Calculated properties

ordered CaHf$_{0.5}$Zr$_{0.5}$O$_3$ in P4/mmm by MACE-MPA-0 (machine-learned potential) → formation energy from the elements -3.31 eV atom⁻¹
ordered Hf$_{0.5}$Zr$_{0.5}$MoO$_4$ in P2/m by r²SCAN (remark: doubtful: it includes the strain energy of another functional's geometry) → formation energy from the elements -2.82 eV atom⁻¹